Crystal; Symmetry; Functional; Result
ScMgRh4; F-43m; r²SCAN; "average atomic basin volume of scandium from Bader analysis 11.1 Å³; average atomic basin volume of magnesium from Bader analysis 6.0 Å³; average atomic basin volume of rhodium from Bader analysis 19.7 Å³"
Al3 Au8; R3̄c; r²SCAN; "average atomic basin volume of gold from Bader analysis 20.6 Å³; average atomic basin volume of aluminum from Bader analysis 6.5 Å³"
Ca2 Ir1 Mn1 O6; C2/m; r2SCAN+U; "average atomic basin volume of calcium from Bader analysis 11.3 Å³; average atomic basin volume of manganese from Bader analysis 7.0 Å³; average atomic basin volume of iridium from Bader analysis 11.5 Å³; average atomic basin volume of oxygen from Bader analysis 11.7 Å³"
Cs1 I6 Rb2 Sb1; R3; r2SCAN+rVV10; "average atomic basin volume of cesium from Bader analysis 40.1 Å³; average atomic basin volume of rubidium from Bader analysis 30.7 Å³; average atomic basin volume of antimony from Bader analysis 23.3 Å³; average atomic basin volume of iodine from Bader analysis 57.0 Å³"
Ga3 Ni12 Ta1; P4/mmm; r²SCAN; "average atomic basin volume of tantalum from Bader analysis 12.1 Å³; average atomic basin volume of nickel from Bader analysis 11.3 Å³; average atomic basin volume of gallium from Bader analysis 11.1 Å³"
Ca1 Cu8 Mg3; R3m; r²SCAN; "average atomic basin volume of calcium from Bader analysis 12.6 Å³; average atomic basin volume of magnesium from Bader analysis 6.5 Å³; average atomic basin volume of copper from Bader analysis 18.1 Å³"
thallium(III) chloride (TlCl₃); C2/m; r2SCAN+rVV10; "average atomic basin volume of thallium from Bader analysis 17.6 Å³; average atomic basin volume of chlorine from Bader analysis 30.7 Å³"
ordered K₁.₅Na₀.₅CrO₄; C2/c; r²SCAN; "average atomic basin volume of potassium from Bader analysis 19.2 Å³; average atomic basin volume of sodium from Bader analysis 8.1 Å³; average atomic basin volume of chromium from Bader analysis 7.1 Å³; average atomic basin volume of oxygen from Bader analysis 17.5 Å³"
In1 Pt4 Rh1; C2/m; r²SCAN; "average atomic basin volume of rhodium from Bader analysis 14.4 Å³; average atomic basin volume of platinum from Bader analysis 16.7 Å³; average atomic basin volume of indium from Bader analysis 12.7 Å³"
Ba1 S3 Sn2; P2₁/m; r2SCAN+rVV10; "average atomic basin volume of barium from Bader analysis 26.1 Å³; average atomic basin volume of tin from Bader analysis 23.9 Å³; average atomic basin volume of sulfur from Bader analysis 29.2 Å³"
Ag1 Hf4 Si4; C2/m; r²SCAN; "average atomic basin volume of hafnium from Bader analysis 14.8 Å³; average atomic basin volume of silver from Bader analysis 18.5 Å³; average atomic basin volume of silicon from Bader analysis 18.9 Å³"
Fe1 Se3 U1; Cmcm; r²SCAN; "average atomic basin volume of iron from Bader analysis 11.8 Å³; average atomic basin volume of uranium from Bader analysis 20.1 Å³; average atomic basin volume of selenium from Bader analysis 26.0 Å³"
Ba1 Fr2 Nb2 O7; C2/m; r²SCAN; "average atomic basin volume of francium from Bader analysis 36.3 Å³; average atomic basin volume of barium from Bader analysis 21.0 Å³; average atomic basin volume of niobium from Bader analysis 9.3 Å³; average atomic basin volume of oxygen from Bader analysis 13.9 Å³"
B1 Ba2 Pd6 Si1; R3̄m; r²SCAN; "average atomic basin volume of barium from Bader analysis 23.7 Å³; average atomic basin volume of palladium from Bader analysis 20.0 Å³; average atomic basin volume of silicon from Bader analysis 15.8 Å³; average atomic basin volume of boron from Bader analysis 7.9 Å³"
CrNiRh6; P4/mmm; r²SCAN; "average atomic basin volume of chromium from Bader analysis 9.4 Å³; average atomic basin volume of nickel from Bader analysis 10.4 Å³; average atomic basin volume of rhodium from Bader analysis 14.4 Å³"
CaSc2S3; P-3m1; r²SCAN; "average atomic basin volume of calcium from Bader analysis 12.7 Å³; average atomic basin volume of scandium from Bader analysis 11.0 Å³; average atomic basin volume of sulfur from Bader analysis 26.9 Å³"
Cr1 Cu1 S4 Ta1; Imma; r²SCAN; "average atomic basin volume of copper from Bader analysis 13.4 Å³; average atomic basin volume of chromium from Bader analysis 9.8 Å³; average atomic basin volume of tantalum from Bader analysis 12.4 Å³; average atomic basin volume of sulfur from Bader analysis 22.1 Å³"
Co2RhGa4; I4/mmm; r²SCAN; "average atomic basin volume of cobalt from Bader analysis 12.9 Å³; average atomic basin volume of rhodium from Bader analysis 17.2 Å³; average atomic basin volume of gallium from Bader analysis 13.4 Å³"
Mg2 Pd9 V1; P4/mmm; r²SCAN; "average atomic basin volume of magnesium from Bader analysis 5.4 Å³; average atomic basin volume of vanadium from Bader analysis 9.9 Å³; average atomic basin volume of palladium from Bader analysis 17.6 Å³"
RbDy(SO4)2; Pnna; r²SCAN; "average atomic basin volume of rubidium from Bader analysis 25.1 Å³; average atomic basin volume of dysprosium from Bader analysis 13.1 Å³; average atomic basin volume of sulfur from Bader analysis 3.3 Å³; average atomic basin volume of oxygen from Bader analysis 14.7 Å³"
Ag1 Lu1 Pb1; P6̄2m; r²SCAN; "average atomic basin volume of lutetium from Bader analysis 17.3 Å³; average atomic basin volume of silver from Bader analysis 22.4 Å³; average atomic basin volume of lead from Bader analysis 31.0 Å³"
I6 K2 Sb1 Tl1; R3; r2SCAN+rVV10; "average atomic basin volume of potassium from Bader analysis 23.5 Å³; average atomic basin volume of thallium from Bader analysis 32.2 Å³; average atomic basin volume of antimony from Bader analysis 23.2 Å³; average atomic basin volume of iodine from Bader analysis 54.9 Å³"
Gd1 Li1 Pt1 Sn1; F4̄3m; r²SCAN; "average atomic basin volume of lithium from Bader analysis 3.6 Å³; average atomic basin volume of gadolinium from Bader analysis 17.8 Å³; average atomic basin volume of platinum from Bader analysis 28.3 Å³; average atomic basin volume of tin from Bader analysis 26.9 Å³"
Ba8Ge2P; C2/m; r²SCAN; "average atomic basin volume of barium from Bader analysis 39.7 Å³; average atomic basin volume of germanium from Bader analysis 50.2 Å³; average atomic basin volume of phosphorus from Bader analysis 45.9 Å³"
Ni7 Pt4; P1̄; r²SCAN; "average atomic basin volume of nickel from Bader analysis 10.5 Å³; average atomic basin volume of platinum from Bader analysis 16.3 Å³"
C16H18; P21/c; r2SCAN+rVV10; "average atomic basin volume of carbon from Bader analysis 10.5 Å³; average atomic basin volume of hydrogen from Bader analysis 6.7 Å³"
ordered Hf₀.₅Zr₀.₅S₂; C2/m; r2SCAN+rVV10; "average atomic basin volume of hafnium from Bader analysis 12.1 Å³; average atomic basin volume of zirconium from Bader analysis 12.2 Å³; average atomic basin volume of sulfur from Bader analysis 28.7 Å³"
C₁₀H₈CaO₁₁Zn; P2/c; r2SCAN+rVV10; "average atomic basin volume of calcium from Bader analysis 11.9 Å³; average atomic basin volume of zinc from Bader analysis 10.0 Å³; average atomic basin volume of hydrogen from Bader analysis 3.3 Å³; average atomic basin volume of carbon from Bader analysis 7.6 Å³; average atomic basin volume of oxygen from Bader analysis 15.8 Å³"
Ag5 Sb1 Se5; C2/m; r²SCAN; "average atomic basin volume of silver from Bader analysis 21.6 Å³; average atomic basin volume of antimony from Bader analysis 19.9 Å³; average atomic basin volume of selenium from Bader analysis 24.7 Å³"
Ge2 Hf3; P4/mbm; r²SCAN; "average atomic basin volume of hafnium from Bader analysis 16.6 Å³; average atomic basin volume of germanium from Bader analysis 22.0 Å³"
ordered SrZn₂Ge₁.₅Si₀.₅; P4̄m2; r²SCAN; "average atomic basin volume of strontium from Bader analysis 18.7 Å³; average atomic basin volume of zinc from Bader analysis 16.5 Å³; average atomic basin volume of germanium from Bader analysis 24.4 Å³; average atomic basin volume of silicon from Bader analysis 22.4 Å³"
F8 Hg2 In1 Tl1; P1̄; r²SCAN; "average atomic basin volume of thallium from Bader analysis 27.1 Å³; average atomic basin volume of mercury from Bader analysis 20.1 Å³; average atomic basin volume of indium from Bader analysis 11.4 Å³; average atomic basin volume of fluorine from Bader analysis 14.6 Å³"